DFT results

| compound | case | method | result |
|---|---|---|---|
| first intermediate in the aqueous cleavage of the B-N bond of B(NH2)(OH)-NHB(NH2)2 (a cluster model of boron nitride) by acid hydrolysis with H3O⁺ | 3 further explicit waters, etchant at 1 mol/L, associative path; at this point: adduct | ωB97M-V/SMD//B3LYP-D4 | B-N Wiberg bond order (bond to the leaving group) 0.89; IAO atomic charge at the B centre 0.84 e; leaving N atom charge (IAO) -0.86 e |
| second transition state in the aqueous cleavage of the B-N bond of B(NH2)(OH)-NHB(NH2)2 (a cluster model of boron nitride) by HF2⁻ | 3 further explicit waters, etchant at 1 mol/L, associative path; at this point: H transfer | ωB97M-V/SMD//B3LYP-D4 | B-N Wiberg bond order (bond to the leaving group) 0.71; IAO atomic charge at the B centre 0.90 e; leaving N atom charge (IAO) -0.81 e |
| first transition state in the aqueous cleavage of the B-N bond of B(OH)2-NHB(NH2)2 (a cluster model of boron nitride) by HF with H3O⁺ | 3 further explicit waters, etchant at 1 mol/L, its parts already together, associative path; at this point: B-F forms and H transfer | ωB97M-V/SMD//B3LYP-D4 | B-N Wiberg bond order (bond to the leaving group) 0.88; IAO atomic charge at the B centre 0.88 e; leaving N atom charge (IAO) -0.84 e; B-F WBO (bond being formed) 0.32 |
| first transition state in the aqueous cleavage of the B-N bond of B(OH)2-NHBH2 (a cluster model of boron nitride) by F⁻ | 3 further explicit waters, etchant at 1 mol/L, associative path; at this point: B-F forms | ωB97M-V/SMD//B3LYP-D4 | B-N Wiberg bond order (bond to the leaving group) 0.83; IAO atomic charge at the B centre 0.89 e; leaving N atom charge (IAO) -0.83 e; B-F WBO (bond being formed) 0.25 |
| third transition state in the aqueous cleavage of the B-N bond of B(OH)2-NHB(NH2)2 (a cluster model of boron nitride) by water | 3 further explicit waters, in pure water, associative path; at this point: B-N breaks | ωB97M-V/SMD//B3LYP-D4 | B-N Wiberg bond order (bond to the leaving group) 0.27; IAO atomic charge at the B centre 0.91 e; leaving N atom charge (IAO) -0.79 e |
| third transition state in the aqueous cleavage of the B-N bond of B(OH)2-NHBH2 (a cluster model of boron nitride) by acid hydrolysis with H3O⁺ | 3 further explicit waters, etchant at 1 mol/L, associative path; at this point: B-N breaks and H transfer | ωB97M-V/SMD//B3LYP-D4 | B-N Wiberg bond order (bond to the leaving group) 0.36; IAO atomic charge at the B centre 0.94 e; leaving N atom charge (IAO) -0.77 e |
| second transition state in the aqueous cleavage of the B-N bond of B(OH)2-NHB(NH2)2 (a cluster model of boron nitride) by H3PO4 | 3 further explicit waters, etchant at 1 mol/L, associative path; at this point: H transfer | ωB97M-V/SMD//B3LYP-D4 | B-N Wiberg bond order (bond to the leaving group) 0.68; IAO atomic charge at the B centre 0.85 e; leaving N atom charge (IAO) -0.84 e |
| first transition state in the aqueous cleavage of the B-N bond of B(OH)2-NHBH2 (a cluster model of boron nitride) by OH⁻ | 3 further explicit waters, etchant at 1 mol/L, associative path; at this point: B-O forms and H transfer | ωB97M-V/SMD//B3LYP-D4 | B-N Wiberg bond order (bond to the leaving group) 0.81; IAO atomic charge at the B centre 0.88 e; leaving N atom charge (IAO) -0.83 e; B-O WBO (bond being formed) 0.29 |
| the second transition state in the aqueous cleavage of the B-N bond of B(OH)2-NHBH2 (a cluster model of boron nitride) by HF | 3 further explicit waters, etchant at 1 mol/L, associative path; at this point: H transfer | ωB97M-V/SMD//B3LYP-D4 | B-N Wiberg bond order (bond to the leaving group) 0.65; IAO atomic charge at the B centre 0.93 e; leaving N atom charge (IAO) -0.82 e |
| the intermediate in the aqueous cleavage of the B-N bond of B(OH)2-NHBH2 (a cluster model of boron nitride) by OH⁻ | 3 further explicit waters, etchant at 1 mol/L, associative path; at this point: adduct | ωB97M-V/SMD//B3LYP-D4 | B-N Wiberg bond order (bond to the leaving group) 0.76; IAO atomic charge at the B centre 0.85 e; leaving N atom charge (IAO) -0.80 e |
| the second transition state in the aqueous cleavage of the B-N bond of B(OH)2-NHB(NH2)2 (a cluster model of boron nitride) by HF | 3 further explicit waters, etchant at 1 mol/L, associative path; at this point: B-N breaks | ωB97M-V/SMD//B3LYP-D4 | B-N Wiberg bond order (bond to the leaving group) 0.21; IAO atomic charge at the B centre 0.99 e; leaving N atom charge (IAO) -0.79 e |